DFT results

| Formula | Space group | Case | Theory | Shortest Cu–S separation, defect charge 0 [Å] | off-center displacement of Cu (charge state 0) [Å] | Shortest Cu–S separation, defect charge -1 [Å] | off-center displacement of Cu (charge state -1) [Å] | Shortest Cu–S separation, defect charge -3 [Å] | off-center displacement of Cu (charge state -3) [Å] |
|---|---|---|---|---|---|---|---|---|---|
| ordered GeSe0.25S0.75 | P-1 | Cu replacing Ge (Cu(Ge)), ordered alloy, Wyckoff position 2i with 2 S and 1 Se neighbors at an average distance of 2.48 Å | HSE06 | 2.21 | 0.77 | 2.24 | 0.85 | 2.41 | 0.13 |